Simulation summary

Q: What does r²SCAN+rVV10 give for the MnIr$_{5}$(001) surface (P2/m, No. 10)?
A: The surface energy γ is 2.58 J/m2.

Q: What does r²SCAN give for the NaGaSi$_{2}$O$_{6}$(110) surface (C2/c, No. 15)?
A: The surface energy γ is 0.87 J/m2.

Task: estimate the r²SCAN result for the (130) surface of Sr2La2O5 (Cmcm).
Answer: surface energy γ 0.71 J/m2

Q: What does r²SCAN give for the CdMnSn$_{2}$O$_{6}$(0001) surface (R3, No. 146)?
A: The surface energy γ is 0.71 J/m2.

Task: estimate the r²SCAN result for the Ti$_{4}$ON(112) surface (I4$_{1}$md, No. 109).
Answer: surface energy γ 2.31 J/m2

Task: estimate the r²SCAN result for the VNi$_{2}$P$_{3}$(120) surface (Pmc2$_{1}$, No. 26) (spin-paired calculation).
Answer: surface energy γ 1.16 J/m2

Q: What does r²SCAN give for the BaPtSi(210) surface (P2$_{1}$3, No. 198)?
A: The surface energy γ is 0.98 J/m2.

Task: estimate the r²SCAN+D4 result for the (10-13) surface of hexagonal GeSb4Te7 (P-3m1).
Answer: surface energy γ 0.34 J/m2